crystal & space group & functional & result \\
\hline
B4 C3 Ni4 Sc3 & I4/mmm & r²SCAN & electrons per atom (filled shells, Sc 3d) 1.7; band centre from the Fermi level (filled shells, Sc 3d) -3.17 eV; electrons per atom (filled shells, Ni 3d) 8.8; band centre from the Fermi level (filled shells, Ni 3d) -2.75 eV; electrons per atom (filled shells, B 2p) 2.7; band centre from the Fermi level (filled shells, B 2p) -5.12 eV \\
B1 Rh3 Sn1 & P4/mbm & r²SCAN & electrons per atom (filled shells, Rh 4d) 8.3; band centre from the Fermi level (filled shells, Rh 4d) -2.77 eV; electrons per atom (filled shells, Sn 5s) 1.3; band centre from the Fermi level (filled shells, Sn 5s) -8.46 eV; electrons per atom (filled shells, Sn 5p) 2.4; band centre from the Fermi level (filled shells, Sn 5p) -4.17 eV \\
Sc3Rh4Si4 & Immm & r²SCAN & electrons per atom (filled shells, Sc 3d) 1.9; band centre from the Fermi level (filled shells, Sc 3d) -2.27 eV; electrons per atom (filled shells, Rh 4d) 8.4; band centre from the Fermi level (filled shells, Rh 4d) -3.06 eV; electrons per atom (filled shells, Si 3p) 2.9; band centre from the Fermi level (filled shells, Si 3p) -3.59 eV \\
C$_{16}$H$_{8}$Cl$_{2}$N$_{2}$O$_{2}$S$_{2}$ & P$\bar{1}$ & r²SCAN+rVV10 & electrons per atom (filled shells, N 2p) 3.3; band centre from the valence band top (filled shells, N 2p) -6.70 eV; electrons per atom (filled shells, S 3p) 3.7; band centre from the valence band top (filled shells, S 3p) -4.33 eV; electrons per atom (filled shells, Cl 3p) 5.1; band centre from the valence band top (filled shells, Cl 3p) -4.24 eV \\
Pu7GeBr12 & R-3 & r²SCAN+U & electrons per atom (filled shells, Pu 6d) 1.5; electrons per atom (filled shells, Pu 5f) 5.7; band centre from the Fermi level (filled shells, Pu 5f) -1.14 eV; electrons per atom (filled shells, Ge 4s) 1.2; band centre from the Fermi level (filled shells, Ge 4s) -8.09 eV; electrons per atom (filled shells, Ge 4p) 3.0 \\
Al1 Hf5 Pb2 & I4/mcm & r²SCAN & electrons per atom (filled shells, Pb 6p) 3.0; band centre from the Fermi level (filled shells, Pb 6p) -2.91 eV \\
TbAsO$_{4}$ (terbium orthoarsenate) & I4$_{1}$/amd & r²SCAN & electrons per atom (filled shells, O 2p) 4.9; band centre from the valence band top (filled shells, O 2p) -1.95 eV \\
C$_{10}$H$_{8}$N$_{2}$O$_{4}$ & P2$_{1}$ & r²SCAN+rVV10 & electrons per atom (filled shells, C 2p) 2.7; band centre from the valence band top (filled shells, C 2p) -4.53 eV; electrons per atom (filled shells, H 1s) 0.7; band centre from the valence band top (filled shells, H 1s) -5.06 eV; electrons per atom (filled shells, O 2p) 4.5; band centre from the valence band top (filled shells, O 2p) -2.98 eV \\
B1 Fe1 Mn1 O4 & Pnma & r²SCAN+U & electrons per atom (filled shells, O 2p) 5.1; band centre from the valence band top (filled shells, O 2p) -4.71 eV \\
Ba2 Ge2 Se5 & Pnma & r²SCAN+rVV10 & electrons per atom (filled shells, Ba 5p) 6.0; band centre from the valence band top (filled shells, Ba 5p) -12.66 eV; electrons per atom (filled shells, Ge 4s) 1.5; band centre from the valence band top (filled shells, Ge 4s) -7.91 eV; electrons per atom (filled shells, Ge 4p) 2.2; electrons per atom (filled shells, Se 4p) 4.8 \\
Y2NiZn2 & C2/m & r²SCAN & electrons per atom (filled shells, Y 4d) 2.4; band centre from the Fermi level (filled shells, Y 4d) -1.90 eV; electrons per atom (filled shells, Ni 3d) 8.9; band centre from the Fermi level (filled shells, Ni 3d) -1.97 eV; electrons per atom (filled shells, Zn 3d) 9.9; band centre from the Fermi level (filled shells, Zn 3d) -7.32 eV \\
Al1 Pd12 Sn3 & P4/mmm & r²SCAN & electrons per atom (filled shells, Pd 4d) 9.3; band centre from the Fermi level (filled shells, Pd 4d) -2.70 eV; electrons per atom (filled shells, Al 3p) 1.9; band centre from the Fermi level (filled shells, Al 3p) -3.83 eV; electrons per atom (filled shells, Sn 5s) 1.4; band centre from the Fermi level (filled shells, Sn 5s) -7.46 eV \\
Co1 In1 Mg1 & Pmmm & r²SCAN & electrons per atom (filled shells, Co 3d) 8.0; band centre from the Fermi level (filled shells, Co 3d) -1.45 eV; electrons per atom (filled shells, In 5s) 1.3; band centre from the Fermi level (filled shells, In 5s) -5.69 eV; electrons per atom (filled shells, In 5p) 2.6; band centre from the Fermi level (filled shells, In 5p) -2.73 eV \\
Rh1 Y1 Zr2 & Immm & r²SCAN & electrons per atom (filled shells, Y 4d) 2.1; band centre from the Fermi level (filled shells, Y 4d) -2.03 eV; electrons per atom (filled shells, Zr 4d) 3.0; band centre from the Fermi level (filled shells, Zr 4d) -1.77 eV; electrons per atom (filled shells, Rh 4d) 8.3; band centre from the Fermi level (filled shells, Rh 4d) -3.06 eV \\
H1 O5 S1 Tm1 & P2$_{1}$/c & r²SCAN & electrons per atom (filled shells, Tm 5d) 1.2; band centre from the valence band top (filled shells, Tm 5d) -3.77 eV; electrons per atom (filled shells, H 1s) 0.3; band centre from the valence band top (filled shells, H 1s) -5.20 eV; electrons per atom (filled shells, S 3p) 1.2; band centre from the valence band top (filled shells, S 3p) -6.26 eV \\
ordered Zr$_{1.5}$Ti$_{0.5}$Cu & P4mm & r²SCAN & electrons per atom (filled shells, Zr 4d) 3.2; band centre from the Fermi level (filled shells, Zr 4d) -1.70 eV; electrons per atom (filled shells, Ti 3d) 2.9; band centre from the Fermi level (filled shells, Ti 3d) -1.50 eV; electrons per atom (filled shells, Cu 3d) 9.7; band centre from the Fermi level (filled shells, Cu 3d) -3.53 eV \\
Ga1 O4 Sc1 Zn1 & R3m & r²SCAN & electrons per atom (filled shells, Zn 3d) 9.9; band centre from the valence band top (filled shells, Zn 3d) -4.11 eV; electrons per atom (filled shells, Sc 3d) 1.1; band centre from the valence band top (filled shells, Sc 3d) -2.72 eV; electrons per atom (filled shells, Ga 4s) 0.5; band centre from the valence band top (filled shells, Ga 4s) -6.30 eV \\
Rb2LiVCl6 & C2/m & r²SCAN+U & electrons per atom (filled shells, Rb 4p) 6.0; band centre from the valence band top (filled shells, Rb 4p) -9.44 eV; electrons per atom (filled shells, V 3d) 3.4; band centre from the valence band top (filled shells, V 3d) -1.94 eV; electrons per atom (filled shells, Cl 3p) 5.6; band centre from the valence band top (filled shells, Cl 3p) -2.26 eV \\
Ca1 Mg1 Pd2 & P4/mmm & r²SCAN & electrons per atom (filled shells, Pd 4d) 9.7; band centre from the Fermi level (filled shells, Pd 4d) -2.99 eV \\
MgZrRuRh & P4mm & r²SCAN & electrons per atom (filled shells, Zr 4d) 2.9; band centre from the Fermi level (filled shells, Zr 4d) -2.56 eV; electrons per atom (filled shells, Ru 4d) 7.6; band centre from the Fermi level (filled shells, Ru 4d) -1.80 eV; electrons per atom (filled shells, Rh 4d) 8.6; band centre from the Fermi level (filled shells, Rh 4d) -2.39 eV \\
Al1 Ir2 W1 & P4/mmm & r²SCAN & electrons per atom (filled shells, Ir 5d) 8.0; band centre from the Fermi level (filled shells, Ir 5d) -3.87 eV; electrons per atom (filled shells, W 5d) 4.9; band centre from the Fermi level (filled shells, W 5d) -3.52 eV; electrons per atom (filled shells, Al 3p) 2.3; band centre from the Fermi level (filled shells, Al 3p) -5.27 eV \\
Au1 Ge2 La1 Zn1 & I$\bar{4}$m2 & r²SCAN & electrons per atom (filled shells, La 5d) 2.2; band centre from the Fermi level (filled shells, La 5d) -3.20 eV; electrons per atom (filled shells, La 4f) 0.2; band centre from the Fermi level (filled shells, La 4f) -1.82 eV; electrons per atom (filled shells, Au 5d) 9.6; band centre from the Fermi level (filled shells, Au 5d) -5.72 eV \\
Co1 Ge1 V2 & P2$_{1}$/m & r²SCAN & electrons per atom (filled shells, V 3d) 4.0; band centre from the Fermi level (filled shells, V 3d) -2.11 eV; electrons per atom (filled shells, Co 3d) 7.8; band centre from the Fermi level (filled shells, Co 3d) -2.70 eV; electrons per atom (filled shells, Ge 4s) 1.4; band centre from the Fermi level (filled shells, Ge 4s) -10.02 eV \\
F6 Ga1 Na1 Pb1 & P312 & r²SCAN & electrons per atom (filled shells, Ga 4p) 0.6; band centre from the valence band top (filled shells, Ga 4p) -3.87 eV; electrons per atom (filled shells, F 2p) 5.6; band centre from the valence band top (filled shells, F 2p) -2.52 eV \\